Simulation summary

| Crystal | Symmetry | System | Method | Remark | Ionization energy [eV] | measured |
|---|---|---|---|---|---|---|
| stishovite (SiO2) | P42/mnm | (100) surface, 10.5 Å film | revTPSS | - | 8.59 | SiO2 (amorphous): ionisation energy 9.4 eV |
| (100) tetragonal silver tantalate surface | - | 8.3 Å film | DFT-r2SCAN | - | 6.18 | - |
| Ba2CoB2O6 | C2/m | (010) surface, 7.9 Å film | DFT-r2SCAN | not the ground state | 4.23 | - |
| ZrOTe | P4/nmm | sheet, 2 layers | r2SCAN+rVV10 | - | 5.48 | - |
| (010) double perovskite MgLa$_2$ZrO$_6$ surface | - | 5.8 Å film | DFT-HSE06 | - | 5.99 | - |
| (11$\bar{2}$0) LiBeAs surface | P6$_3$mc | 5.8 Å film | PBEsol+D3(BJ) | - | 4.39 | - |
| (11$\bar{2}$0) BaMnPtO$_6$ surface | P312 | 10.2 Å film | r2SCAN+rVV10 | - | 5.99 | - |
| Ga5P2As2Sb | C2 | (100) surface, 13.4 Å film | DFT-PBEsol | - | 4.79 | - |
| Cd3Se2Te | Imm2 | (010) surface, 13.2 Å film | r2SCAN+SOC | - | 5.52 | - |
| (100) FrNa$_2$SbS$_4$ surface | I$\bar{4}$2m | 7.3 Å film | DFT-r2SCAN | - | 6.03 | - |
| (110) BaGeAs$_2$ surface | I$\bar{4}$2d | 13.2 Å film | DFT-HSE06 | - | 4.11 | - |
| (10$\bar{1}$1) CaBe$_2$P$_2$ surface | P$\bar{3}$m1 | 8.7 Å film | DFT-HSE06 | - | 4.23 | - |
| Rb2Cd2OSe2 | C2/m | (010) surface, 4.3 Å film | DFT-r2SCAN | - | 3.07 | - |
| BaTiO$_3$ (barium titanate) | P2$_1$/m | (001) surface plane, 12.6 Å film | vdW-DF | - | 4.89 | - |
| (100) Gd2S3-type scandium oxide surface | - | 5.6 Å film | DFT-HSE06 | - | 7.69 | - |
| Tl$_5$BiTe$_4$ | - | film with its surfaces parallel to the (110) planes, about 9 Å thick (on the ordered crystal's own axes), with Rb for the outermost Tl | DFT-HSE06 | - | 4.01 | - |
| (001) LiTlHgTe$_2$ surface | C2/m | 9.1 Å film | DFT-r2SCAN | - | 4.98 | - |
| (100) RbLiSe surface | P4/nmm | 6.8 Å film | DFT (LDA) | - | 4.24 | - |
| MgGeN$_2$ (magnesium germanium nitride) | I$\bar{4}$2d | (110) surface plane, 10.0 Å film | rev-vdW-DF2 | - | 5.53 | - |
| (001) BaCu$_2$HfSe$_4$ surface | I222 | 12.7 Å film | HISS | - | 6.11 | - |
| ZnCN$_2$ (zinc cyanamide) | R$\bar{3}$m | (11$\bar{2}$0) surface plane, 9.7 Å film | DFT (LDA) | - | 5.88 | - |
| (100) Cs$_2$MoOCl$_5$ surface | I4mm | 10.7 Å film | DFT (LDA) | - | 5.10 | - |
| PbCdBr2I2 | C2/m | sheet, 4 layers | r2SCAN+rVV10 | - | 6.68 | - |
| InSbS$_4$ | P2/m | nanosheet, 1 layer | r2SCAN-L | - | 6.46 | - |